Simulation summary

| Formula | System | Functional | Remark | Energy difference from the polar Pca2_1 phase, E − E(Pca2_1) [meV per formula unit] |
|---|---|---|---|---|
| Ba-W co-doped Pbcn Hf₀.₅Zr₀.₅O₂ (3.12 cat.% Ba, 3.12 cat.% W) | 0 GPa, Hf₁₅Zr₁₅BaWO₆₄ quasirandom supercell, single configuration | r²SCAN+rVV10 | not checked against measurements | 44.6 |
| Hf₀.₇₅Zr₀.₂₅O₂ (Pbcn, SG 60) with titanium at 3.12% of cation sites | 0 GPa, Hf₂₃Zr₈TiO₆₄ quasirandom supercell, single configuration | HSE06 on r²SCAN+rVV10 geometries | not checked against measurements | -2.9 |